Within PBEsol + Boltzmann transport, CoSi2(110) (CaF2 structure) with 1 H_ads per cell (surface area per cell: 120 Å²) (remark: the same calculation in r2SCAN missed its lab check on pure metals; the bare face reconstructs in this cell) is found to have a 1 − p, with p the Fuchs specularity parameter (0 for specular reflection) of 0.466, a dρ/d(1/t) per surface in the thick-film limit, averaged over transport directions of 7.90 μΩ cm nm, a (ρ − ρ_bulk)·d per surface of a thick film, current parallel to [1-10] of 6.04 μΩ cm nm, a (ρ − ρ_bulk)·d per surface of a thick film, current parallel to [001] of 9.80 μΩ cm nm, a cross section for diffuse scattering per defect of 19.6 Å² and a Δ(ρd) at 1 defect/nm², relative to the clean surface of 3.32 μΩ cm nm.